Formula & Symmetry & Functional & Result \\
\hline
ordered Mo0.75W0.25Se2 & Pmm2 & DFT-LDA & volume per atom 19.5 A^3/atom \\
Tl2CoAlF7 & Imma & PBE+U & total magnetic moment per atom 0.00 Bohr magnetons per atom \\
ordered Hf0.5Ti0.5N & P-6m2 & DFT (PBE) & density of electronic states g(E) within roughly 0.2 eV on either side of the Fermi level 0.282 states/eV per atom \\
ScTaO4 & P-4m2 & RPBE & calculated VBM–CBM gap 2.58 eV \\